Ru3RhPt2 [P3m1] by MACE-MPA-0 (machine-learned potential) -> C44 13.38 GPa, νH 0.390
orthorhombic NdNi₄Cu [#65], -0.75% isotropic strain within the (001) plane by PBEsol -> lattice parameter a 4.790 Å, unit-cell edge length b 8.406 Å, unit-cell edge length c 3.968 Å, crystallographic density Dx 9.198 g/cm^3, average nearest-neighbor distance 2.461 Å, maximum distance from Nd to its first-shell neighbors 3.128 Å
trigonal FeNiSe [#164] by r²SCAN+rVV10 (remark: doubtful) -> E_f -0.16 eV atom⁻¹
tetragonal AgCu₂PSe₄ [#121] by PBEsol (remark: doubtful: the gap is so narrow that the bands may be crossed or inverted) -> theoretical bandgap energy 0.07 eV
hexagonal ordered Mo₀.₅W₀.₅C [#187] by r2SCAN -> C13 171.4 GPa, C33 943.6 GPa, C44 289.9 GPa, νH 0.209, vL (polycrystal) 7.870 km/s, aggregate shear-wave velocity VS 4.775 km/s
tetragonal CsSrP [#129], in the unit cell of CsCaP by r2SCAN -> bulk modulus 31 GPa
Hg3Mg3SSe5 [P3m1] by PET-MAD-S 1.6 (machine-learned potential) -> mean atomic volume 27.5 Å^3/atom
orthorhombic K₂PbI₄ [#74] by PBEsol (remark: without LO-TO splitting) -> ω_max(Γ) 174 1/cm